Formula & Space group & System & Functional & Remark & Result & experimental value \\
\hline
ordered Cd0.5Hg0.5Se0.25S0.5Te0.25 & Pm & - & DFT (r2SCAN) & doubtful: differences from other cells or methods may come from unequal k-meshes, smearings or other settings & softest optical mode frequency at q = 0 (negative if unstable) 13.59 cm^-1 & - \\
linzhiite (FeSi2) & - & -1% strain applied along the [001] axis & hybrid DFT (HSE06) & without LO-TO splitting & maximum zone-center phonon frequency (no LO-TO splitting) 600 cm^-1 & - \\
SrN6 & Fddd & - & SevenNet-l3i5 (machine-learned potential) & - & heat of formation -0.3 eV atom⁻¹ & formation enthalpy = 8.8 kJ/mol, or 0.013 eV/atom (298 K) \\
Zr3PdZn2 & P4mm & - & MACE-MPA-0 (machine-learned potential) & - & elastic stiffness c44 58.08 GPa; Poisson's ratio (Voigt–Reuss–Hill average) 0.365; polycrystalline longitudinal sound velocity 4.385 km s⁻¹; v_t (polycrystal) 2.022 km s⁻¹; θ_D^el 255.0 K & - \\
SrAg2PbCl6 & R-3 & -0.75% strain applied along the [1-100] axis & DFT (PBEsol) & - & volume per atom 28 Å^3/atom & - \\
TiCu2Sn & P4/mmm & at the lattice parameters of TiCu2Ge & DFT (PBEsol) & - & phonon resistivity ρ_ph perpendicular to c at T = 300 K 15.49 micro-ohm cm; c-axis electron-phonon resistivity at 300 K 22.59 micro-ohm cm; e-ph coupling constant 0.286; mean free path l_e of conduction electrons at 300 K 7.481 nm & - \\
YAgSeS & P3m1 & superlattice, 2/2 stacking & DFT (r2SCAN) & - & volume per atom 25 Å^3/atom & - \\
SrRhSn & P4/nmm & - & BEEF-vdW & - & volume per atom 27 Å^3/atom & - \\
NbPt2Ge3 & Pm & - & DFT (PBEsol) & without LO-TO splitting & maximum zone-center phonon frequency (no LO-TO splitting) 292 cm^-1 & - \\
ordered GaP0.5As0.25Sb0.25 & P-4m2 & - & sX-LDA & - & computed band gap E_g 0.8 eV & - \\
Pd2Au2Zn & I4/mmm & - & PET-OMAD-S (machine-learned potential) & - & heat of formation -0.3 eV atom⁻¹ & - \\
GeC & R-3m & -1.5% biaxial strain in the (0001) plane, other dimensions held & DFT (r2SCAN) & - & mean NN distance 1.772 Å; shortest Ge nearest-neighbour distance 1.974 Å; longest Ge–neighbour distance in the first coordination sphere 1.974 Å & - \\